4H-carborundum, interstitial ruthenium atom, 4H polytype, charge +1, spin 1/2, about Cs symmetry, nucleus: Ru with 6 Si at 2.14 to 2.63 Å and 6 C at 2.19 to 2.35 Å, part of the defect and with the most spin by PBEsol on HSE06 geometries (remark: not checked against measurements) => ¹⁰¹Ru quadrupole coupling constant CQ -69.5 MHz
alpha-aluminium oxide, substitutional ruthenium impurity at the aluminum site, charge 0, spin 1/2, about C3 symmetry, nucleus: Ru with 6 O at 2.00 to 2.03 Å, part of the defect and with the most spin by HSE06 (remark: not checked against measurements) => ¹⁰¹Ru quadrupole coupling constant CQ 214 MHz, ηQ 0.00